the gas-phase dissociative electron attachment e⁻ + InH2(OMe) → InH(OMe) + H⁻ was studied in CCSD(T)//ωB97X-D3(BJ) (remark: not checked against measurements), where its reaction threshold energy from thermochemistry at 0 K equals 2.24 eV.
the gas-phase ion-pair formation e⁻ + IrF3(NH2) → IrF3⁻ + NH2⁺ + e⁻ was studied in B2GP-PLYP-D3(BJ)//ωB97X-D3(BJ) (remark: not checked against measurements; a ground state's spin is unsure), where its reaction threshold energy from thermochemistry at 0 K equals 11.27 eV.
the polar dissociation of an isolated GaH3(CO) molecule to GaH2(CO)⁺ and H⁻ by electron impact was studied in r2SCAN-D4//ωB97X-D3(BJ) (remark: not checked against measurements), where its reaction threshold energy from thermochemistry at 0 K equals 9.36 eV.
Within PBE0-D3(BJ)//ωB97X-D3(BJ), the capture of a free electron by vapor-phase TaF2(NH2) with dissociation to TaF2⁻ + NH2 (remark: not checked against measurements; a ground state's spin is unsure) is found to have a reaction threshold energy from thermochemistry at 0 K of 3.11 eV.
the gas-phase dissociative electron attachment e⁻ + GeCl3(StBu) → GeCl2(StBu) + Cl⁻ was studied in B2GP-PLYP-D3(BJ)//ωB97X-D3(BJ) (remark: not checked against measurements), where its reaction threshold energy from thermochemistry at 0 K equals 0.24 eV.
the polar dissociation of an isolated CoF(CO)2 molecule to Co(CO)2⁺ and F⁻ by electron impact was studied in B2GP-PLYP-D3(BJ)//ωB97X-D3(BJ) (remark: not checked against measurements; spin-contaminated), where its reaction threshold energy from thermochemistry at 0 K equals 7.95 eV.
Within B2GP-PLYP-D3(BJ)//ωB97X-D3(BJ), the gas-phase dissociative ionization e⁻ + Ge(O)Me2 → Ge(O)Me + CH3⁺ + 2 e⁻ (remark: not checked against measurements) is found to have a reaction threshold energy from thermochemistry at 0 K of 12.66 eV.
Within CCSD(T)//ωB97X-D3(BJ), the reaction ZrO(OH)(g) + e⁻ → ZrO(g) + OH⁻(g) (remark: not checked against measurements; a ground state's spin is unsure) is found to have a reaction threshold energy from thermochemistry at 0 K of 3.33 eV.
Within r2SCAN-D4//ωB97X-D3(BJ), the gas-phase dissociative electron attachment e⁻ + TiCl(OMe)2 → TiCl(OMe)⁻ + OCH3 (remark: not checked against measurements) is found to have a reaction threshold energy from thermochemistry at 0 K of 3.86 eV.
Within ωB97M-V//ωB97X-D3(BJ), the gas-phase dissociative ionization e⁻ + SnHEt2 → SnHEt⁺ + C2H5 + 2 e⁻ (remark: not checked against measurements) is found to have a reaction threshold energy from thermochemistry at 0 K of 9.38 eV.
the gas-phase dissociative ionization e⁻ + TaCl4(OMe) → TaCl3(OMe)⁺ + Cl + 2 e⁻ was studied in B2GP-PLYP-D3(BJ)//ωB97X-D3(BJ) (remark: not checked against measurements), where its reaction threshold energy from thermochemistry at 0 K equals 10.29 eV.
Within ωB97M-V//ωB97X-D3(BJ), the gas-phase ion-pair formation e⁻ + nPrCHO → CH2CH2CHO⁺ (much stretched) + CH3⁻ + e⁻ (parent molecule: butanal) (remark: not checked against measurements; DFT may falsely share the charge between the ion's pieces) is found to have a reaction threshold energy from thermochemistry at 0 K of 11.82 eV.
the gas-phase dissociative electron attachment e⁻ + HfClBr → HfBr⁻ + Cl was studied in r2SCAN-D4//ωB97X-D3(BJ) (remark: not checked against measurements), where its reaction threshold energy from thermochemistry at 0 K equals 4.65 eV.
Within r2SCAN-D4//ωB97X-D3(BJ), the gas-phase dissociative electron attachment e⁻ + SeMe(NCO) → SeMe⁻ + NCO (remark: not checked against measurements) is found to have a reaction threshold energy from thermochemistry at 0 K of 0.87 eV.
Within ωB97M-V//ωB97X-D3(BJ), the polar dissociation of an isolated AlF(OH)2 molecule to Al(OH)2⁺ and F⁻ by electron impact (remark: not checked against measurements; a structure keeps a stray imaginary mode) is found to have a reaction threshold energy from thermochemistry at 0 K of 10.59 eV.
the gas-phase ion-pair formation e⁻ + RhCp(CO)(PMe3) → RhCp(PMe3)⁻ + CO⁺ + e⁻ was studied in PBE0-D3(BJ)//ωB97X-D3(BJ) (remark: not checked against measurements), where its reaction threshold energy from thermochemistry at 0 K equals 15.97 eV.
Within B2GP-PLYP-D3(BJ)//ωB97X-D3(BJ), the gas-phase dissociative electron attachment e⁻ + Ga(OSiH3) → Ga + SiH3O⁻ (remark: not checked against measurements) is found to have a reaction threshold energy from thermochemistry at 0 K of 1.95 eV.
the polar dissociation of an isolated SeO2F2 molecule to SeOF2⁺ and O⁻ by electron impact was studied in CCSD(T)//ωB97X-D3(BJ) (remark: not checked against measurements), where its reaction threshold energy from thermochemistry at 0 K equals 12.80 eV.
the gas-phase dissociative ionization e⁻ + Mo(PhEt)(CO) → Mo(PhEt) + CO⁺ + 2 e⁻ (PhEt: ethylbenzene) was studied in PBE0-D3(BJ)//ωB97X-D3(BJ) (remark: not checked against measurements), where its reaction threshold energy from thermochemistry at 0 K equals 16.20 eV.
dissociative electron attachment to gas-phase GeF(OH)3 yielding Ge(OH)3⁻ + F was studied in B2GP-PLYP-D3(BJ)//ωB97X-D3(BJ) (remark: not checked against measurements), where its reaction threshold energy from thermochemistry at 0 K equals 3.01 eV.
the gas-phase dissociative ionization e⁻ + Mo(CO)2(CNMe) → Mo(CO)(CNMe) + CO⁺ + 2 e⁻ (CNMe: methyl isocyanide) was studied in r2SCAN-D4//ωB97X-D3(BJ) (remark: not checked against measurements; a ground state's spin is unsure), where its reaction threshold energy from thermochemistry at 0 K equals 16.56 eV.
Within CCSD(T)//ωB97X-D3(BJ), the reaction GaCl(AsH3)(g) + e⁻ → Ga(AsH3)⁺(g) + Cl(g) + 2e⁻ (remark: not checked against measurements) is found to have a reaction threshold energy from thermochemistry at 0 K of 10.08 eV.
the gas-phase dissociative ionization e⁻ + MeSH → CH2SH⁺ + H + 2 e⁻ (parent molecule: methanethiol) was studied in CCSD(T)//ωB97X-D3(BJ) (remark: not checked against measurements), where its reaction threshold energy from thermochemistry at 0 K equals 11.54 eV.
gas-phase negative ion formation via e⁻ + NiCl(OH) → Ni(OH) + Cl⁻ was studied in PBE0-D3(BJ)//ωB97X-D3(BJ) (remark: not checked against measurements), where its reaction threshold energy from thermochemistry at 0 K equals 0.74 eV.